| compound | space group | system | functional | remark | result | experiment |
|---|---|---|---|---|---|---|
| silver gallium selenide | No. 156 | - | SCAN | doubtful: it includes the strain energy of another functional's geometry | formation enthalpy -0.3 eV atom⁻¹ | AgGaSe2 (I-42d): formation enthalpy = -239.4 kJ/mol (298 K, EMF) |
| MnP-type iridium monosilicide | No. 62 | +1.5% [010] uniaxial strain | GGA-PBEsol | - | mean density of states in a window of roughly ±0.2 eV centred on EF 0.464 states/eV per atom; E_strain 0.939 meV per atom; axial stress under uniaxial loading (tensile positive) 1.407 GPa | - |
| α-bismuth selenide | - | -1% [112̄0] uniaxial strain | GFN1-xTB (tight binding) | - | E_strain 0.422 meV per atom; axial stress under uniaxial loading (tensile positive) -0.527 GPa | - |
| lithium niobate-type zinc metagermanate | - | - | HSE06 hybrid DFT | - | calculated smallest direct gap 3.627 eV; median energy of optical excitations 11.84 eV | - |
| CsS₂Sc | No. 194 | at 2 GPa | r2SCAN meta-GGA | - | volume per atom 25 Å³/atom | - |
| Cl₂KTl | No. 166 | - | DFT-LDA | - | VRH shear modulus G 10.49 GPa; Young's modulus E in the Hill approximation 27.95 GPa; C11 41.19 GPa; C12 16.31 GPa; C13 25.11 GPa | - |
| ordered SnSe₀.₅Te₀.₅ | No. 31 | +1.6% [100] uniaxial strain | TASK | - | CBM effective mass 0.23 m₀ | - |
| iron monoboride | No. 62 | 90° spiral magnetic order | GGA-PBEsol | - | net magnetization 0.0 μB per atom | FeB (Pnma): saturation moment per atom = 0.56 μB (extrapolated to 0 K) |
| ZrSeTe | C2/m | +0.8% uniaxial strain along [010] | HSE06+D3(BJ) | doubtful | calculated energy band gap 0.3 eV | - |
| Fe₃MnN₄ | No. 7 | - | PBEsol+DMFT | - | largest long-lived d-shell local moment in the paramagnetic state 0.863 μB; largest instantaneous d-electron local moment 2.123 μB; quasiparticle mass renormalisation 1.670 | - |
| NbF5 | P4/n | at 3 GPa | HSE06+D3 | - | volumetric strain -12.65 % | - |
| BiBr₆CaCs | No. 163 | - | PET-OMAD-S (machine-learned potential) | - | speed of sound (shear waves, polycrystal) 0.769 km/s; Debye temperature from elastic constants 74.29 K | - |
| AuCaScSe₃ | No. 11 | - | PET-OMAD-S (machine-learned potential) | - | VRH shear modulus G 21.58 GPa; Young's modulus E in the Hill approximation 56.96 GPa; Poisson's ratio (Voigt–Reuss–Hill average) 0.320; longitudinal sound speed in the polycrystalline material 3.520 km/s; speed of sound (shear waves, polycrystal) 1.812 km/s; Debye temperature from elastic constants 216.1 K | - |
| NaRhS2 | P-3m1 | - | GGA-PBEsol | - | B0 74 GPa | - |
| V3WTi2C6 | P-3m1 | - | PET-OMAD-S (machine-learned potential) | - | lowest q = 0 optical phonon frequency ν_opt (minus sign if imaginary) 75.77 cm^-1 | - |
| Fe₃Ni₂Pd₃Pt₂ | No. 6 | - | GGA-PBEsol | - | volume per atom 13 Å³/atom | - |
| ordered Hf₀.₅Zr₀.₅Ni₂ | No. 216 | - | HSE06 hybrid DFT | - | formation enthalpy -0.3 eV atom⁻¹ | - |
| Ag₂FeS₄Tl | No. 82 | - | HSE06 hybrid DFT | - | net magnetization 0.6 μB per atom | - |
| Bi₂SbSc₆Te₃ | No. 12 | - | HSE06 hybrid DFT | - | mean density of states in a window of roughly ±0.4 eV centred on EF 0.450 states/eV per atom | - |
| RuNiCoGa | F-43m | - | HSE06 hybrid DFT | - | mean density of states in a window of roughly ±0.2 eV centred on EF 0.517 states/eV per atom; spin polarization near the Fermi level -64.19 %; maximum spin magnetic moment on a single atom 1.892 μB | - |
| Na4SO5 | I4 | - | r2SCAN meta-GGA | - | calculated energy band gap 2.5 eV | - |
| In₂Ni₆SbSn | No. 187 | - | PET-OMat-S (machine-learned potential) | - | VRH shear modulus G 46.27 GPa; Young's modulus E in the Hill approximation 123.2 GPa; C11 198.5 GPa; C12 130.4 GPa; C13 57.80 GPa; C33 215.9 GPa | - |
| Al₂In₄N₃Sb₃ | No. 156 | at 0.5 GPa | r2SCAN+rVV10 | - | mean density of states in a window of roughly ±0.4 eV centred on EF 0.332 states/eV per atom | - |
| ordered PbZnSe₀.₅Te₁.₅ | No. 115 | in the Cd₂Zn₂SeTe₃ lattice | r2SCAN meta-GGA | - | median energy of optical excitations 3.723 eV | - |
| Ca2Co2Cu | Immm | spins parallel | r2SCAN meta-GGA | - | calculated energy band gap 0.0 eV | - |
| Co₂Mg₂Si₃ | No. 12 | - | r2SCAN meta-GGA | - | mean density of states in a window of roughly ±0.2 eV centred on EF 0.291 states/eV per atom | - |
| CuLa₄O₇ | No. 12 | +1.6% [100] uniaxial strain | r2SCAN meta-GGA | - | mean density of states in a window of roughly ±0.4 eV centred on EF 0.063 states/eV per atom; E_strain 1.441 meV per atom; axial stress under uniaxial loading (tensile positive) 2.010 GPa | - |
| Ba₆HgIn₃Zn₂ | No. 71 | +4.5% shear, axes [010] and [100] | HSE06 hybrid DFT | - | mean density of states in a window of roughly ±0.4 eV centred on EF 0.678 states/eV per atom; E_strain 4.410 meV per atom; τ_shear 0.850 GPa | - |
| C8H6Te2 | P21/c | - | r2SCAN+D3(BJ) | - | density 2.763 g/cc; average nearest-neighbor distance 1.242 Å; unit-cell parameter a 9.593 Å; unit-cell edge length b 5.874 Å; c 8.182 Å; ∠(a, c) of the conventional cell 111.3 deg | - |
| AuGa₂PdZr₂ | No. 156 | ordered P3m1 structure with 25% unlike-atom pairs | MS-PBEl | doubtful: it includes the strain energy of another functional's geometry | formation enthalpy -0.8 eV atom⁻¹ | - |
| Ni2CoCuSn4 | P-3m1 | - | r2SCAN meta-GGA | - | B0 118 GPa | - |
| SSe₃TaW | No. 164 | at 8 GPa | HISS | - | calculated energy band gap 0.0 eV | - |